Crystal, Space group, Case, Functional, Remark, E_f [eV atom⁻¹]
trigonal HgCdSSe, "P3m1, no. 156", -, GGA-PBEsol, -, -0.37
hexagonal Nb3AlN4, "P-6m2, no. 187", -, GGA-PBE, -, -1.01
monoclinic In8P3As5, "Pm, no. 6", "Pm configuration, 54% heteroatomic pairs", GGA-PBEsol, -, -0.20
rhombohedral MnAl2B6, "R-3m, no. 166", -, GGA-PBEsol, -, -0.13
NaLaZr2O6, Cmmm, -, MACE-MPA-0 (machine-learned potential), -, -3.24
rhombohedral CuGaC2O6, "R-3, no. 148", -, r²SCAN, doubtful: it includes the strain energy of another functional's geometry, -1.39
tetragonal YSc2InAs4, "I4/mmm, no. 139", -, GGA-PBEsol, -, -1.00
tetragonal BeSnP2, "I-42d, no. 122", -, optB86b-vdW, doubtful: it includes the strain energy of another functional's geometry, -0.26